Calculated properties

Q: What does r2SCAN give for the Σ83 (735)[11-2] symmetric tilt grain boundary in diamond-cubic Ge (remark: may depend on the cell's size)?
A: The smallest Ge-Ge interatomic spacing is 2.36 Å.